{"formula": "cubic MoC", "sg": "Fm-3m", "xc": "DFT-HSE06", "relative energy E_rel vs. the WC-type polymorph [meV/atom]": 358.3}
{"formula": "TiN", "sg": "Pm-3m", "xc": "RPA@PBEsol", "remark": "doubtful: it includes the strain energy of another functional's geometry", "relative energy E_rel vs. the WC-type polymorph [meV/atom]": 729.9}